Task: estimate the RPBE on r²SCAN+rVV10 geometries result for the CoSi2(001)/Pca2_1-Hf0.5Zr0.5O2(001)/CoSi2(001) junction in short circuit with Si termination of both electrodes (8 cation planes thick, ordered alloy, fluorite-type CoSi2 strained to fit the film, abrupt single-domain model, polarization counted from cubic fluorite, with 1/2 N added for each outermost cation at its top interface, polarized toward the top interface) (remark: the same calculation in HSE06 missed its lab check; the electrode is strained by up to 5.1%).
Answer: electron barrier height for polarization directed away from the interface 1.29 eV, conduction-band offset from the electrode Fermi level (P toward the interface) 0.88 eV, Schottky barrier for holes ΦBp (P away from the contact) 2.85 eV and hole Schottky barrier height with polarization pointing toward the interface 3.26 eV

Task: estimate the RPBE on r²SCAN+rVV10 geometries result for a shorted capacitor of wurtzite Al0.67Sc0.33N (0001) between Ti-ended TiN(111) electrodes (8 cation planes thick, ordered alloy with zigzag chains of the rarer cation, rock-salt TiN strained to fit the film, abrupt single-domain model, with Al in place of all the outermost cations at its top interface, polarized away from the top interface) (remark: the same calculation in HSE06 missed its lab check; the electrode is strained by up to 5.6%).
Answer: electron barrier height for polarization directed away from the interface 0.60 eV, conduction-band offset from the electrode Fermi level (P toward the interface) 1.65 eV, Schottky barrier for holes ΦBp (P away from the contact) 2.55 eV and hole Schottky barrier height with polarization pointing toward the interface 1.50 eV

Q: What does r²SCAN+rVV10 give for a shorted capacitor of polar (Pca21) HfO2 (001) between Ti-ended TiN(111) electrodes (8 cation planes thick, rock-salt TiN strained to fit the film, abrupt single-domain model, polarization counted from cubic fluorite, with 1/2 O removed and 1/2 F added for each outermost cation at its top interface, polarized toward the top interface) (remark: the same calculation in HSE06 missed its lab check)?
A: The electron barrier height for polarization directed away from the interface is 1.09 eV, the conduction-band offset from the electrode Fermi level (P toward the interface) is 0.97 eV, the Schottky barrier for holes ΦBp (P away from the contact) is 3.86 eV and the hole Schottky barrier height with polarization pointing toward the interface is 3.99 eV.

Task: estimate the spin-polarized r²SCAN+rVV10 on geometries relaxed without spin result for (0001)-oriented wurtzite Al0.67Sc0.33N between shorted (111)-oriented platinum electrodes (8 cation planes thick, ordered alloy with zigzag chains of the rarer cation, fcc Pt strained to fit the film, abrupt single-domain model, with Ga in place of all the outermost cations at its top interface, polarized toward the top interface) (remark: the same calculation in HSE06 missed its lab check).
Answer: electron barrier height for polarization directed away from the interface 1.79 eV, conduction-band offset from the electrode Fermi level (P toward the interface) 2.29 eV, Schottky barrier for holes ΦBp (P away from the contact) 1.50 eV and hole Schottky barrier height with polarization pointing toward the interface 1.00 eV

Task: estimate the RPBE on r²SCAN+rVV10 geometries result for a short-circuited Rh(001)/PbTiO3(001)/Rh(001) capacitor with a tetragonal P4mm film (16 cation planes, TiO2/PbO terminated (bottom/top), fcc Rh electrodes strained to the film, abrupt monodomain model, P pointing toward the top interface) (remark: the same calculation in HSE06 missed its lab check).
Answer: electron barrier height for polarization directed away from the interface 0.75 eV, conduction-band offset from the electrode Fermi level (P toward the interface) 0.74 eV, Schottky barrier for holes ΦBp (P away from the contact) 1.03 eV and hole Schottky barrier height with polarization pointing toward the interface 1.04 eV

Q: What does TASK on r²SCAN+rVV10 geometries give for a (100) slab of the tetragonal P42/nmc polymorph of ZrO2 between short-circuited Ru(0001) capacitor plates (8 cation planes thick, clamped to the polar phase's lattice, pseudocubic indices, fourfold axis in the plane along the polar phase's long axis, hcp Ru strained to fit the film, abrupt single-domain model) (remark: the same calculation in HSE06 missed its lab check; the electrode is strained by up to 5.5%; the film's middle turned polar)?
A: The electron barrier height averaged over both interfaces is 1.81 eV and the ΦBp (mean of top and bottom interfaces) is 3.30 eV.

Q: What does TASK on r²SCAN+rVV10 geometries give for FE HfO2(111) (Pca2_1) between (111)-oriented palladium plates with no voltage across them (6 cation monolayers, single-domain state, abrupt contacts to face-centred cubic Pd strained onto the film, P defined relative to centrosymmetric cubic fluorite) (remark: the same calculation in HSE06 missed its lab check)?
A: The electron barrier height for polarization directed away from the interface is 3.21 eV, the conduction-band offset from the electrode Fermi level (P toward the interface) is 3.03 eV, the Schottky barrier for holes ΦBp (P away from the contact) is 2.60 eV and the hole Schottky barrier height with polarization pointing toward the interface is 2.78 eV.

Task: estimate the r²SCAN+rVV10 result for a short-circuited capacitor of monoclinic P21/c Hf0.5Zr0.5O2 (001) between N-terminated TiN(111) electrodes (8 cation planes thick, ordered alloy, clamped to the polar phase's lattice, twofold axis a along the polar phase's long axis, rock-salt TiN strained to fit the film, abrupt single-domain model) (remark: the same calculation in HSE06 missed its lab check; an electrode reconstructed).
Answer: electron barrier height averaged over both interfaces 1.90 eV and ΦBp (mean of top and bottom interfaces) 2.44 eV

Q: What does RPBE on r²SCAN+rVV10 geometries give for a zero-bias junction of FE Hf0.5Zr0.5O2(001) (Pca2_1) with O-terminated RuO2(100) on both sides (8 cation planes thick, ordered alloy, rutile RuO2 strained to fit the film, abrupt single-domain model, polarization counted from cubic fluorite, with 1/2 N added for each outermost cation at its top interface, polarized away from the top interface) (remark: the same calculation in HSE06 missed its lab check; sensitive to spin)?
A: The electron barrier height for polarization directed away from the interface is 3.04 eV, the conduction-band offset from the electrode Fermi level (P toward the interface) is 1.82 eV, the Schottky barrier for holes ΦBp (P away from the contact) is 1.09 eV and the hole Schottky barrier height with polarization pointing toward the interface is 2.31 eV.

Q: What does HSE06 band edges on the r²SCAN+rVV10 line-up give for (0001)-oriented wurtzite Al0.67Sc0.33N between shorted (110)-oriented molybdenum electrodes (8 cation planes thick, ordered alloy with zigzag chains of the rarer cation, bcc Mo strained to fit the film, single domain, with Mg in place of all the outermost cations at its top interface, polarized toward the top interface) (remark: this method missed its lab check; an interface reacted)?
A: The electron barrier height for polarization directed away from the interface is 1.15 eV, the conduction-band offset from the electrode Fermi level (P toward the interface) is 1.35 eV, the Schottky barrier for holes ΦBp (P away from the contact) is 2.95 eV and the hole Schottky barrier height with polarization pointing toward the interface is 2.75 eV.

Q: What does r²SCAN+rVV10 give for a slab of hexagonal wurtzite Zn0.67Mg0.33O(0001) in contact on both sides with the (0001) surface of short-circuited titanium electrodes (t = 8 cation layers, cation-ordered alloy (minority species in zigzag chains), Ti (hcp) strained to lattice-match the film, monodomain state) (remark: the same calculation in HSE06 missed its lab check; an electrode reconstructed; an interface reacted; a band edge is near the Fermi level in r2SCAN+rVV10, so carriers may spill into the film)?
A: The electron barrier height for polarization directed away from the interface is -0.49 eV, the conduction-band offset from the electrode Fermi level (P toward the interface) is -0.23 eV, the Schottky barrier for holes ΦBp (P away from the contact) is 2.63 eV and the hole Schottky barrier height with polarization pointing toward the interface is 2.37 eV.

Q: What does HSE06 band edges on the r²SCAN+rVV10 line-up give for a shorted capacitor of wurtzite AlN (0001) between Pt(111) electrodes (8 cation planes thick, fcc Pt strained to fit the film, abrupt single-domain model, with 1/3 N removed and 1/3 O added for each outermost cation at its top interface, polarized away from the top interface) (remark: this method missed its lab check; an electrode reconstructed)?
A: The electron barrier height for polarization directed away from the interface is 3.48 eV, the conduction-band offset from the electrode Fermi level (P toward the interface) is 3.61 eV, the Schottky barrier for holes ΦBp (P away from the contact) is 2.20 eV and the hole Schottky barrier height with polarization pointing toward the interface is 2.07 eV.

Q: What does HSE06 band edges on the r²SCAN+rVV10 line-up give for a short-circuited W(110)/Hf0.5Zr0.5O2(001)/W(110) capacitor with a polar Pca2_1 film (film 8 cation planes thick, ordered alloy, bcc W coherently strained to the film, abrupt single-domain model, polarization relative to cubic fluorite, V for every outermost cation and 1/2 O added per outermost cation at the top interface, polarized away from the top interface) (remark: this method missed its lab check; sensitive to spin)?
A: The electron barrier height for polarization directed away from the interface is 2.47 eV, the conduction-band offset from the electrode Fermi level (P toward the interface) is 2.45 eV, the Schottky barrier for holes ΦBp (P away from the contact) is 3.34 eV and the hole Schottky barrier height with polarization pointing toward the interface is 3.35 eV.